We ran LDA on a V_K^{0} center in KNaS (P4/nmm) (24 atoms/cell) and found that its net spin moment of the cell is 1 μB and its largest spin moment on one atom is 0.124 μB.
When a Cl_Te center in Ag2ZnSnS3Te (P1) (substitution level 1/5) is calculated with HSE06, the calculated widest gap near the Fermi level is 0.875 eV, the net spin moment of the cell is 1 μB and the largest spin moment on one atom is 0.183 μB.
We ran r²SCAN on the MoCo3Si5(11-20) surface (P3m1) (7.5 Å thick) and found that its mean distance to the nearest neighbour is 2.270 Å, its distance between the film's outermost nuclei is 5.822 Å and its shortest distance between two atoms is 2.228 Å.
We ran r2SCANh on a Na_Li center in LiH3NI (P2_1) (substitution level 1/12) and found that its calculated widest gap near the Fermi level is 5.264 eV and its calculated gap between filled and empty levels is 5.264 eV.
We ran HSE06 on the ZrS2(100) surface (P2_1/m) (19.2 Å thick) and found that its mean distance to the nearest neighbour is 2.553 Å, its distance between the film's outermost nuclei is 17.28 Å and its shortest distance between two atoms is 2.481 Å.
We ran GGA-PBEsol on Co3Ni (I4/mmm) and found that its bulk modulus is 240 GPa.
We ran r²SCAN on SrSiS3 (Pm-3m) and found that its density of states within about 0.4 eV of the Fermi level is 0.366 states/eV per atom.
We ran mBEEF on La4Zn3Si5 (P-6m2) and found that its density of states within about 0.4 eV of the Fermi level is 0.435 states/eV per atom.